DFT results

formula	symmetry	method	result
ZrSc2	C2/m	r²SCAN	second-order elastic constant C44 41.3 GPa; second-order elastic constant C55 44.3 GPa; second-order elastic constant C66 39.7 GPa; second-order elastic constant C15 0.4 GPa; second-order elastic constant C25 2.2 GPa; second-order elastic constant C35 2.2 GPa
Al5AuCo4	P4/mmm	r²SCAN	shortest Co–Al bond length 2.44 Å; shortest Au–Al bond length 2.80 Å
Ba3Ti3O12B2	P-62m	r²SCAN	number of electrons in occupied 2p states per O atom 5.0; DOS-weighted average of E − E_VBM over occupied O 2p states -2.47 eV
ZrScNaO4	Pmc21	r2SCAN + SOC	magnitude of the valence-band spin splitting 0.00 meV; CB spin splitting 0.00 meV
Y4BaTe6	Cmcm	r2SCAN+rVV10	mean Ba Bader volume 27.9 Å^3; mean Y Bader volume 17.0 Å^3; mean Te Bader volume 43.9 Å^3
Tl3OAt	P63/mmc	r2SCAN+rVV10	theoretical direct gap E_g^dir 1.35 eV; theoretical E_gap with SO coupling 1.06 eV; theoretical spin-orbit-corrected direct band-gap energy 1.06 eV
Nb6ZrK2Cl18	R-3	r²SCAN	enthalpy of formation -1.71 eV/atom
CrAlAsO6	P-31c	HSE	theoretical direct gap E_g^dir 0.82 eV
Li2CuF6	Pnnm	HSE	theoretical direct gap E_g^dir 2.19 eV
Ti3AgS6	R-3	r²SCAN	ε_2^inter(3 eV) 4.7; ε_2^inter(5 eV) 8.4
BiAsO3	P21/c	r2SCAN+rVV10	enthalpy of formation -1.40 eV/atom
CrPd2Au6	C2/m	r²SCAN	N(E_F) including spin-orbit coupling 0.35 per eV per atom